Calculated properties

non-crystalline SiBCN with 8 atom % H (represented by Si28B24N54C8H10), reaction Si-N + NH3 → Si-NH2 + H-N of one molecule with one Si-N bond, avg. over 3 typical bond sites; rev-vdW-DF2 on r2SCAN+rVV10 geometries (remark: barely checked against measurements; the glass is a bond-switching model; this glass's gap and easiest reactions may be those of defects; probably about 0.2 eV too low, to judge by coupled cluster on molecules; many such bonds gave no path; at some sites the attacked bond doesn't fully break); energy of the activated complex relative to the free gas and the bare glass 3.40 eV; E_a (from the molecule's lowest state next to the bond) 2.55 eV
amorphous Al2O3 surface bearing 7.2 OH groups per nm², reaction [CH3O3S]* + MoCl5 → Cl* + [CH3O3S]MoCl4 at a full inhibitor layer of methanesulfonic acid (bound by MeSO3H + OH* → CH3SO3* + H2O; 3.6 per nm²), less one molecule per cell,, lateral cell area: 1.11 nm²; optB88-vdW//r2SCAN+rVV10 (remark: not checked against measurements; from a constrained structure, not a true saddle; one patch of a glass that a learned potential made; the slab has a lower form); apparent activation energy relative to the separated reactants -0.29 eV; E_a from the adsorbed state 0.92 eV
amorphous HfO2 with 6.7 OH per nm², reaction O-H* + HfCp(NMe2)3 → O-Hf(C5H5)(NMe2)2* + HNMe2 (HfCp(NMe2)3 = (cyclopentadienyl)tris(dimethylamido)hafnium) at a full inhibitor layer of trichloro(propyl)silane (bound by Si(nPr)Cl3 + H* → SiC3H7Cl2* + HCl; 2.5 per nm²), 1.19 nm² cell; r2SCAN+rVV10 (remark: not checked against measurements; a higher saddle may lie on the way; a spectator ligand has slipped on or left its metal; an unconfirmed saddle; one patch of a glass that a learned potential made); apparent activation energy relative to the separated reactants 1.96 eV; E_a from the adsorbed state 2.74 eV; shift of the transition-state energy by the inhibitor, inhibited less uninhibited surface, each at its best site 3.69 eV
methylated amorphous SiO2 as a model for SiOCH, with 2.8 Si–CH3 nm⁻² and 1.4 OH nm⁻², reaction Ru(tmm)(CO)3 → Ru(tmm)(CO)2* + CO (Ru(tmm)(CO)3 = tricarbonyl(trimethylenemethane)ruthenium) at a full inhibitor layer of butyltrihydroxysilane (bound by Si(nBu)(OH)3 → SiC4H11O3* + H*; 2.8 per nm²), lateral cell area: 1.45 nm²; ωB97M-V//r2SCAN+rVV10 (remark: not checked against measurements; a surface atom is drawn up, over an unknown barrier; an unconfirmed saddle; one patch of a glass that a learned potential made; the slab may have a lower form); apparent activation energy relative to the separated reactants 1.14 eV; E_a from the adsorbed state 1.81 eV; shift of the transition-state energy by the inhibitor, inhibited less uninhibited surface, each at its best site 0.02 eV
amorphous Si3N4 with 4.3 NH2 and 4.3 NH per nm², reaction Mo(CO)6 → Mo(CO)5* + CO at a full inhibitor layer of butylamine (bound by BuNH2 → C4H11N*; 1.7 per nm²), 1.16 nm² cell; optB88-vdW//r2SCAN+rVV10 (remark: not checked against measurements; its edge-sharing tetrahedra may be unusually reactive; one patch of a glass that a learned potential made; the reference layer relaxed to a lower form; the slab has a lower form); apparent activation energy relative to the separated reactants 0.26 eV; E_a from the adsorbed state 1.04 eV; shift of the transition-state energy by the inhibitor, inhibited less uninhibited surface, each at its best site -0.17 eV; energy of the adsorbed products relative to the separated reactants -0.48 eV; reaction energy between isolated reactants and isolated products -0.16 eV
amorphous hydrogenated silicon carbonitride (a-SiCN:H) containing 39 at.% hydrogen (Si36N22C28H54 model), reaction Si-CH3 + H2S → Si-SH + CH4 of one molecule with one Si-CH3 bond, avg. over 3 typical bond sites; PBE0-D3(BJ) on r2SCAN+rVV10 geometries (remark: barely checked against measurements; the glass is a bond-switching model; probably about 0.2 eV too low, to judge by coupled cluster on molecules); energy of the activated complex relative to the free gas and the bare glass 1.97 eV; E_a (from the molecule's lowest state next to the bond) 2.36 eV
amorphous TiO2 surface bearing 4.1 OH groups per nm², reaction O-H* + MoO2Cl2 → O-MoO2Cl* + HCl at a full inhibitor layer of butylphosphonic acid (bound by BuPO3H2 + OH* → PC4H10O3* + H2O; 3.4 per nm²), less one molecule per cell,, lateral cell area: 1.46 nm²; rev-vdW-DF2//r2SCAN+rVV10 (remark: not checked against measurements; a lower path may exist; an unconfirmed saddle; one patch of a glass that a learned potential made; the reference layer relaxed to a lower form); apparent activation energy relative to the separated reactants 0.49 eV; E_a from the adsorbed state 1.26 eV; shift of the transition-state energy by the inhibitor, inhibited less uninhibited surface, each at its best site 1.11 eV
bare tungsten(110), reaction Mo(CO)6 → Mo(CO)5* + CO* at a full inhibitor layer of hexanethiol (bound by HexSH → C6H13S* + ½ H2; 6.1 per nm²), lateral cell area: 1.48 nm²; rev-vdW-DF2//r2SCAN+rVV10 (remark: not checked against measurements; other bonds change too; the inhibitors move aside, over an unknown barrier; the top may be a constrained point on the way into the layer); apparent activation energy relative to the separated reactants 3.04 eV; shift of the transition-state energy by the inhibitor, inhibited less uninhibited surface, each at its best site 7.88 eV
bare cobalt(0001), reaction MoO2Cl2 → MoOCl2* + O* at a full inhibitor layer of butanethiol (bound by BuSH → C4H9S* + ½ H2; 6.1 per nm²), lateral cell area: 1.47 nm²; r2SCAN+rVV10 (remark: not checked against measurements; the inhibitors move aside, over an unknown barrier; the top may be a constrained point on the way into the layer); apparent activation energy relative to the separated reactants 1.85 eV; shift of the transition-state energy by the inhibitor, inhibited less uninhibited surface, each at its best site 3.85 eV
bare Cu(111), reaction HfCp(NMe2)3 → Hf(C5H5)(NMe2)2* + NMe2* (HfCp(NMe2)3 = (cyclopentadienyl)tris(dimethylamido)hafnium) at a full inhibitor layer of acetylacetone (enol) (bound by Hacac → C5H7O2* + ½ H2; 2.7 per nm²), less one molecule per cell,, 1.48 nm² cell; rev-vdW-DF2//r2SCAN+rVV10 (remark: not checked against measurements; an unconfirmed saddle; the inhibitors move aside, over an unknown barrier); apparent activation energy relative to the separated reactants 0.52 eV; E_a from the adsorbed state 1.45 eV; shift of the transition-state energy by the inhibitor, inhibited less uninhibited surface, each at its best site 0.72 eV
bare monoclinic ZrO2(-111), reaction Hf(NEtMe)4 → Hf(NEtMe)3* + NEtMe* (dissociative adsorption), 1.33 nm² cell; HSE06-D3(BJ)//r2SCAN+rVV10 (remark: r2SCAN+rVV10 missed its lab check on barriers; a lower path may exist; crowded by its periodic images); TS energy vs. separated reactants -2.95 eV; reverse activation barrier E_a(rev) 0.30 eV
bare TiN(100), reaction [C4H10O3Si]H* + Ru(EtCp)2 → [C4H10O3Si]Ru(EtCp)* + EtCpH (Ru(EtCp)2 = bis(ethylcyclopentadienyl)ruthenium) at a full inhibitor layer of butyltrihydroxysilane (bound by Si(nBu)(OH)3 → SiC4H11O3* + ½ H2; 5.6 per nm²), 1.78 nm² cell; r2SCAN+rVV10 (remark: not checked against measurements; from a constrained structure, not a true saddle); apparent activation energy relative to the separated reactants 8.32 eV
bare molybdenum(110), reaction MoO2Cl2 → MoO2Cl2* (between the inhibitors) at a full inhibitor layer of butanoic acid (bound by nPrCOOH → C4H7O* + O* + ½ H2; 3.9 per nm²), lateral cell area: 1.54 nm²; rev-vdW-DF2//r2SCAN+rVV10 (remark: not checked against measurements; a lower path may exist; the inhibitors move aside, over an unknown barrier; the top may be a constrained point on the way into the layer); apparent activation energy relative to the separated reactants -0.17 eV; E_a from the adsorbed state 0.72 eV
bare ruthenium(0001), reaction Hf(NMe2)4 → Hf(NMe2)3* + NMe2* (Hf(NMe2)4 = tetrakis(dimethylamido)hafnium) at a full inhibitor layer of C6H6 (bound by C6H6 → C6H6*; 2.5 per nm²), lateral cell area: 1.57 nm²; optB88-vdW//r2SCAN+rVV10 (remark: not checked against measurements; from a constrained structure, not a true saddle; includes a rearrangement of the surface; the inhibitors move aside, over an unknown barrier); apparent activation energy relative to the separated reactants 0.59 eV; E_a from the adsorbed state 1.54 eV; shift of the transition-state energy by the inhibitor, inhibited less uninhibited surface, each at its best site 3.15 eV
a-BN (sp²), reaction B-N + H2 → B-H + H-N of one molecule with one B-N bond, one representative bond, d(B–N) = 1.44 Å, forming ∠B–N–B = 110° and 119°, attacked B bound to 3 N, leaving N to 3 B; r2SCAN on r2SCAN+rVV10 geometries (remark: barely checked against measurements; the glass is a bond-switching model; other bonds change too; probably about 0.2 eV too low, to judge by coupled cluster on molecules); energy of the activated complex relative to the free gas and the bare glass 2.05 eV; E_a (from the molecule's lowest state next to the bond) 2.00 eV
phosphosilicate glass with one P to eight Si (modelled as Si32P4O74), reaction P=O + HF → P(F)-OH of one molecule with one P=O bond, at one 1.46 Å bond picked for a low transition state, with the attacked P bonded to 4 O, and the double bond's O to 1 P; r2SCAN on r2SCAN+rVV10 geometries (remark: barely checked against measurements; the glass is a bond-switching model; other bonds change too; probably about 0.2 eV too low, to judge by coupled cluster on molecules; the highest of 2 saddles); energy of the activated complex relative to the free gas and the bare glass 0.16 eV; E_a (from the molecule's lowest state next to the bond) 0.65 eV